Simulation summary

Formula, Space group, Method, Tuned fraction of short-range exact exchange [%], Mean-square spread of the Wannier orbital chosen for optimal tuning [Å²]
ZnAl2Te4, I-4, an optimally tuned hybrid (PBE-based), 34.6, 3.40
ThNF, R-3m, an optimally tuned hybrid (PBE-based), 17.2, 2.70
Ca(OH)I, #62, an optimally tuned hybrid (PBE-based), 47.1, 2.50
ThBrF3, #62, an optimally tuned hybrid (PBE-based), 46.9, 2.56
(NH4)2Zn2P6O18·8H2O, #2, an optimally tuned hybrid (PBE-based), 37.1, 0.88